Simulation summary

Compound; Symmetry; System; Method; N(E) within ~0.2 eV of EF [states/eV per atom]
PdAuIn2; P4/mmm; (110) surface, 9.4 Å film; DFT-LDA; 0.393
Y3PdCu2; P4/mmm; (101) surface, 9.8 Å film; WC; 0.947
Rh3Ga; Pm-3m; (311) surface, 11.4 Å film; HSE06 hybrid DFT; 0.630
CuInMgPt; F-43m, #216; (1 1 0)-oriented surface, 11.2 Å film; r²SCAN+SOC; 0.328